According to LAK, Ga3AuPd2Mg3 [#189] (remark: doubtful: it includes the strain energy of another functional's geometry) has a formation energy of -0.42 eV per atom.
According to PET-OMat-S (machine-learned potential), Ga2RhSc3 [#123] (remark: doubtful: it relaxed to a cell whose proportions differ from the given one's by over 8%) has a formation energy of -0.73 eV per atom.
At the r2SCAN+D3(BJ) level, TiZrHf2S4Se4 [#12] shows a formation energy of -1.64 eV per atom.
According to LAK, In2Ba [#227] has a formation energy of -0.55 eV per atom.
According to HSE06, ZnNiLa2Si2 [#25] (remark: doubtful: it includes the strain energy of another functional's geometry) has a formation energy of -0.73 eV per atom.
According to BEEF-vdW, In3AgIrTi3 [#174] has a formation energy of -0.25 eV per atom.
According to PBEsol+D3(BJ), Ga2In2STe3 [#156] (remark: doubtful: it includes the strain energy of another functional's geometry) has a formation energy of -0.27 eV per atom.
According to PBEsol, Zn2BeTe3 [#44] has a formation energy of -0.38 eV per atom.
At the r2SCAN+D3(BJ)-ATM level, HfZnS3 [#167] shows a formation energy of -1.38 eV per atom.
At the PBEsol level, Sn3ZnRu4La2 [#115] shows a formation energy of -0.26 eV per atom.
At the PET-OMAD-S (machine-learned potential) level, Na2Pb2S3 [C2/m] shows a formation energy of -0.75 eV per atom.
At the r2SCAN level, Al3GaPSb3 [#8] shows a formation energy of -0.32 eV per atom.